Computed values

Formula & Space group & Case & Functional & Remark & Result \\
\hline
gas-phase protolysis Ru(EtCp)2 + N2H4 → Ru(NH2NH)(EtCp) + EtCpH & - & EtCpH: 1-ethylcyclopentadiene & PBE0-D3(BJ)//ωB97X-D3(BJ) & the same calculation in ωB97M-V missed its lab check on activation energies; the saddle lies below the separated products; part of the path wasn't followed, so the barrier may be higher & enthalpy barrier at 298 K with respect to the free reactants on the singlet potential energy surface 179.2 kJ/mol \\
amorphous InGaZnO4 & - & O atom (bonded to 1 Ga and 3 Zn; to 1 Ga and 2 Zn without the defect; 2.98 Å from the defect) at an O vacancy (charge 0; the missing O was bonded to 2 In and 1 Zn; nearest metals Zn at 1.7 Å, In at 1.8 Å, In at 2.2 Å, Zn at 2.7 Å and Zn at 3.1 Å) & LAK on r²SCAN geometries & such values missed their lab check; a learned potential made the glass & ¹⁷O QCC (C_Q) 3.31 MHz \\
the gas-phase reaction Zn(OEt)2 + H2S → Zn(OEt)(SH) + EtOH & - & - & transition-state theory on CCSD(T)//PBE0-D3(BJ) & not checked against measurements; the reactants first form a complex; the barrier from the reactants' complex may be much higher & log10 of the rate per molecule in s⁻¹ at a co-reactant partial pressure of 100 Pa and 200 °C 4.0; log10 of the rate per molecule in s⁻¹ at a co-reactant partial pressure of 100 Pa and 300 °C 3.7; log10 of the rate per molecule in s⁻¹ at a co-reactant partial pressure of 100 Pa and 400 °C 3.5 \\
diamond-cubic Ge & No. 227 & copper at a substitutional site & r²SCAN & - & Bader charge of the Cu atom in charge state -1 -0.12 e; Bader charge of the Cu atom in charge state -2 -0.13 e; Bader charge of the Cu atom in charge state -3 -0.16 e \\
ZB GaAs & - & titanium substitutional on gallium, q = +1 & r²SCAN & - & distance between Ti and its 4 nearest As neighbours 2.48 Å; Ti–As stretching force constant for the 4 nearest As neighbors 7.4 eV/Å² \\
amorphous In-Ga oxide (In:Ga = 2:1) & - & In atom (bonded to 6 O at 2.08 to 2.35 Å) (the lower in coupling of 2 such), defect-free, quenched sample 2 & LAK on r²SCAN geometries & such values missed their lab check, which had only other elements; a learned potential made the glass & ¹¹⁵In quadrupole coupling C_Q (eQV_zz/h) 195 MHz \\
Li/Ga co-substituted wurtzite ZnO with cation-site fractions of 8.33% Li and 8.33% Ga & - & 0 GPa, Zn40Li4Ga4O48 quasirandom supercell, single configuration, one polar domain & LDA & not checked against measurements & piezoelectric tensor component e33 1.31 C/m2; piezoelectric tensor component e31 -0.69 C/m2; piezoelectric tensor component e15 -0.51 C/m2; effective e31 of a clamped film -1.37 C/m2 \\
gas-phase dissociative electron attachment e⁻ + ZrCpH3 → ZrCpH2 + H⁻ & - & - & CCSD(T)//ωB97X-D3(BJ) & not checked against measurements & thermodynamic threshold (T = 0 K) 2.39 eV \\
In-Ga-O in the amorphous phase (In:Ga at. ratio 3:1) & - & O atom (bonded to 4 In; 3.26 Å from the defect) at interstitial H (charge -1; as a hydroxyl; nearest metals Ga at 2.5 Å, In at 2.6 Å, In at 2.9 Å, Ga at 3.0 Å and In at 3.1 Å) & HSE06 on r²SCAN geometries & such values missed their lab check; a learned potential made the glass; metals trap two of the electrons, and in HSE06 such forms are almost never as stable as charge +1 & ¹⁷O QCC (C_Q) -3.43 MHz \\
hydroxylated α-cristobalite SiO2(101) (single silanols, 4.9 OH/nm²) & - & N atom (in C4H12N, which has no bond to the surface; bonded to 2 H and 2 C; donating 2 H bonds to O) of reacted HNEt2 (turned into C4H12N (with H from the slab, with no bond to the surface)), adsorption density 0.61 nm⁻² & r²SCAN ΔSCF on r²SCAN+rVV10 geometries & its lab check passed, but had no case like this; other products may be lower & N 1s BE (vs. E_vac of the adsorbate-free surface, one-point calibration to experiment) 406.73 eV \\
the reaction Ni(acac)2(g) + 2 SiH3N(CH3)2(g) → NiSi2(s) + 2 CH3NCH2(g) + 3 C2H2(g) + 4 CO(g) + 8 H2(g) & - & acac: acetylacetonate & ωB97M-V with measured sublimation enthalpies and rev-vdW-DF2's formation energy of the solid & this method missed its lab check & ΔH(298 K) of reaction 12.00 eV \\
aqueous conversion of [Pb(HO2)(H2O2)(OH)] (distorted trigonal pyramidal, singlet, ligand bound by 1 O and 1 OH, protonated at O ×2 and coordinated O) to [Pb(HO2)2(H2O)2] (seesaw, singlet, ligand bound by 2 O, protonated at O ×2) & - & balanced by liquid water; ligand, in any protonation state: peroxide & PBE0-D3(BJ)/SMD//B3LYP-D4 with no outer waters & not checked against measurements & Gibbs energy change under standard-state conditions at 25 °C 11.3 kJ/mol \\
amorphous In2O3 & - & O atom (of those within 4 Å) whose 1s level changes most at an O vacancy (charge +2) & HSE06 on r²SCAN geometries & such values missed their lab check; a learned potential made the glass; some sites aren't minima in HSE06; some sites include a lasting rearrangement of the glass & mean absolute ¹⁷O NQCC (C_Q) of 16 oxygen sites 3.55 MHz; lower end of the range of ¹⁷O C_Q magnitudes across 16 sites 1.52 MHz; maximum magnitude of the ¹⁷O quadrupolar coupling constant C_Q over 16 sites 6.50 MHz; 1σ scatter of absolute ¹⁷O C_Q values over 16 sites 1.56 MHz; size of the quadrupole coupling C_Q of ¹⁷O (mean over the 9 sites where it's bonded to 3 In) 4.55 MHz; size of the quadrupole coupling C_Q of ¹⁷O (mean over the 7 sites where it's bonded to 4 In) 2.27 MHz \\
GaN(0001) with co-adsorbed H on surrounding sites & - & reaction NH3(g) + CH3* → NH2* + CH4(g) (exchange with a surface group; the molecule's H atom bonds to the surface group's C atom, and the rest of the molecule stays on the surface) at a surface B atom next to Ga, fractional H surface coverage 0.75, Ga-H at a neighbouring site, slab supercell with 1.05 nm² surface area per side & transition-state theory on r²SCAN+rVV10 & not checked against measurements & log10 of the reaction rate per free site in s⁻¹ from the gas at 1 Torr and 700 °C 2.6; log10 of the reaction rate per free site in s⁻¹ from the gas at 1 Torr and 900 °C 2.6; log10 of the reaction rate per free site in s⁻¹ from the gas at 1 Torr and 1100 °C 2.7; base-10 logarithm of the rate constant (s⁻¹) at 700 °C, with the adsorbed state as the initial state 3.7; base-10 logarithm of the rate constant (s⁻¹) at 900 °C, with the adsorbed state as the initial state 5.4; base-10 logarithm of the rate constant (s⁻¹) at 1100 °C, with the adsorbed state as the initial state 6.5 \\
surface reaction Al(Me-amd)I2(ads) → Al(Me-amd)I(ads) + I(ads) on CoAl(110) with Al/Co termination & - & Me-amd: N,N'-dimethylacetamidinate & optB88-vdW//rev-vdW-DF2 & this method puts whole depositions too far uphill; an adsorbate has partly split; a bond is so stretched that an adsorbate may be little more than its pieces & ΔE_rxn (species adsorbed separately) -0.30 eV \\
Si0.5Ge0.5(100), with OH on each dimer's Si and H on its Ge, on alternate sides of the row & - & etch step (*Ge)2(*GeH)Si(OH) + HBr(g) → (*Ge)2(*GeH)SiBr + H2O(g) (HBr replacing OH), at the Si that starts bonded to O at 1.66, Ge at 2.39, Ge at 2.39 and Ge at 2.46 Å, whose 1.66 Å bond breaks, 1.22 nm² cell & transition-state theory on r²SCAN+rVV10 & this method missed its lab check on barriers; one random arrangement of the alloy & log10 of the reaction rate per free site in s⁻¹ from the gas phase at 1 Torr and 25 °C -3.5; log10 of the reaction rate per free site in s⁻¹ from the gas phase at 1 Torr and 250 °C -1.1; log10 of the reaction rate per free site in s⁻¹ from the gas phase at 1 Torr and 600 °C 0.2; log10 of the forward rate constant (s⁻¹) at 25 °C, starting from the adsorbed reactant -0.1; log10 of the forward rate constant (s⁻¹) at 250 °C, starting from the adsorbed reactant 5.2; log10 of the forward rate constant (s⁻¹) at 600 °C, starting from the adsorbed reactant 8.0 \\
the aqueous equilibrium [Si(C6H5O2)(OH)3] + C6H6O2 ⇌ [Si(C6H5O2)2(OH)2] + H2O & - & ligand, in any protonation state: catecholate & PBE0-D3(BJ)/SMD//B3LYP-D4 with 12 explicit outer waters & not checked against measurements, and ωB97M-V/SMD's mean absolute error on binding constants is 1.8 log units & base-10 logarithm of the equilibrium constant at 25 °C -2.8 \\
neutral aqueous hydrolysis of Si(SiH3)2F-H (a molecular model of silicon) at the Si–H bond & - & pure water, 3 explicit water molecules added, via the associative pathway & PBE0-D3(BJ)/SMD//B3LYP-D4 & this method missed its lab check & G_rel of the reactant complex (RC) at 25 °C, with the infinitely separated reactants set to zero 19.1 kJ/mol; G_rel of the intermediate (adduct, 25 °C, separated reactants as reference) 63.0 kJ/mol; ΔG(separated reactants → TS2) for Si–H bond cleavage with transfer of H at 25 °C 64.2 kJ/mol; G_rel of the product complex (25 °C, reference: infinitely separated reactants) -57.6 kJ/mol \\
SnCl4 adsorbed on bare TiSi2(001), Strukturbericht type C54 & - & molecular adsorption, coverage 0.64 nm⁻² & rev-vdW-DF2 & not checked against measurements; partly dissociated, with a bond stretched by over 18%; the thin slab distorts; the surface is metastable, as it has a lower form; at best metastable, as a reacted form is lower in r2SCAN+rVV10 & ΔE_ads (negative means binding) -5.00 eV \\
4H-SiC(0001), with one H on each top Si atom, after adsorbing 1.0 O per nm² & - & cell area 0.98 nm² & r²SCAN+rVV10 & from a provisional projection; on the hexagonally stacked one of this polytype's two terraces & baseline mean ICOHP per surviving Si–C back bond, prior to modification, surface Si that goes on to bond 1 added O -7.02 eV; post-modification mean ICOHP of surviving back bonds to C at surface Si bonded to 1 added O -7.23 eV \\
amorphous oxide with a metal composition of In:Ga:Zn = 2:1:3 & - & In atom (bonded to 7 O; 3.86 Å from the defect) at interstitial H (charge -1; as H on metal; nearest metals Zn at 1.6 Å, Zn at 1.9 Å, Zn at 2.1 Å, Zn at 2.3 Å and Zn at 3.0 Å) & r²SCAN & such values missed their lab check, which had only other elements; a learned potential made the glass; usually not the lowest form at this charge & ¹¹⁵In quadrupole coupling C_Q (eQV_zz/h) 198 MHz; electric-field-gradient (EFG) asymmetry η 0.78 \\
elementary step Ti(NH)Cl3* → TiCl3* + NH* on TiN(100) with mixed N/Ti termination & - & - & r²SCAN+rVV10//rev-vdW-DF2 & the same calculation in rev-vdW-DF2 missed its lab check & activation energy from the adsorbed reactant 2.65 eV \\
Al(001)/wz-AlN(0001)/Al(001) heterostructure under short-circuit conditions & - & 8 cation layers thick, fcc Al strained to match the film, abrupt interfaces, single domain & r²SCAN+rVV10 & not checked against measurements; an electrode reconstructed & zero-field OOP polarization of the mid-film geometry (layered-hexagonal ref.) 135.4 μC/cm2; electric displacement field (D) at the film midplane 135.5 μC/cm2; out-of-plane lattice strain in the center of the film relative to bulk under the same in-plane strain 0.0 % \\
gas-phase dissociation Hf(tBu)(OMe)3⁺ → Hf(OMe)3⁺ + tBu & - & - & ωB97M-V//ωB97X-D3(BJ) & not checked against measurements & energy of dissociation at 0 K 1.88 eV \\
reaction Ti(N(CH3)2)2Cl* + Al(CH3)2Cl2* → Ti(N(CH3)2)2(CH3)Cl* + Al(CH3)Cl2* on Al-terminated γ-TiAl(110) & - & - & harmonic transition-state theory on rev-vdW-DF2 & this method missed its lab check on barriers; the program warned about an electronic state; close to its periodic image, so may depend on the cell's size; only an estimate, as no saddle converged & log10 of the forward rate constant in site⁻¹ s⁻¹ at 200 °C and unit coverages -1.7; log10 of the forward rate constant in site⁻¹ s⁻¹ at 300 °C and unit coverages 0.3; log10 of the forward rate constant in site⁻¹ s⁻¹ at 400 °C and unit coverages 1.7; base-10 logarithm of the per-site reverse rate constant in s⁻¹ at 300 °C and unit coverages 1.3 \\
wurtzite ZnO & P63mc & Ge on Zn's site, charge +2, no free-carrier scattering, 1e20 defects/cm³ & r²SCAN + T-matrix and Boltzmann transport & this method missed its lab check on dopants that give free carriers; the defect's scattering is probably a little low & κ_lat perpendicular to c at 300 K 36.2 W/(m K); lattice thermal conductivity along the c axis at 300 K 39.3 W/(m K) \\
pristine RuAl(110) & - & C atom (in C4F3; bonded to C, and to 2 Ru and Al of the surface) of reacted hexafluorobutadiene (split into 3 × F (on Al and Ru) and C4F3 (on Al and Ru)), adsorption density 1.00 nm⁻² & RPBE ΔSCF on r²SCAN+rVV10 geometries & not checked against measurements; other products may be lower & binding-energy shift ΔE_B of the C 1s level from that of C bound to 2 F and one C in gaseous C4F6 after addition of the adsorbate-free surface's work function φ -7.79 eV \\
the gas-phase dissociative electron attachment e⁻ + GeF3I → GeF3 + I⁻ & - & - & PBE0-D3(BJ)//ωB97X-D3(BJ) & not checked against measurements & thermodynamic threshold (T = 0 K) -0.24 eV \\
single Mo adatom on Ru(0001) with Ge in a quarter of its top layer & - & - & GGA-PBEsol & the added element's arrangement is assumed & minimum adatom–Ru distance in the ground-state adsorption geometry 2.31 Å; adatom height at the lowest-energy site, relative to the outermost atom of the clean surface 1.52 Å; Bader charge in the ground-state adsorption site 0.46 e; adatom spin moment magnitude (Hirshfeld) at the preferred adsorption site 0.00 Bohr magnetons \\
H atom adsorbed on Mo(110) at an O precoverage of 14.3 nm⁻² & - & A = 1.12 nm² & optB88-vdW//rev-vdW-DF2 & the same calculation in rev-vdW-DF2 missed its lab check on clean surfaces; the layer rearranges into a higher form than its reference, and a lower one may exist; an adsorbed atom has sunk below the surface; the search may have missed a lower arrangement of the layer & formation energy with H2(g) as the reference state 1.03 eV; weakening of adsorption relative to the clean surface (positive if weaker) 1.71 eV \\
layered Ruddlesden-Popper perovskite Sr5Ti4O13 & - & stress-free, space group Ccce, the ideal Ruddlesden-Popper cell's axes a ≤ b & LDA & the same calculation in PBEsol on the r2SCAN+rVV10 structure missed its lab check & optical dielectric constant ε_opt (E ∥ a) 5.88; clamped-ion permittivity along the b axis 5.88; cc component of the high-frequency dielectric tensor ε_∞ 5.69 \\
cubic BAs & No. 216 & boron-site vacancy, total magnetic moment 1 μB for q = -2 and 0 μB for q = -3 & HSE & - & ΔQ (-2/-3) 1.41 amu^½ Å; maximum atomic displacement between charge states -2 and -3 0.08 Å \\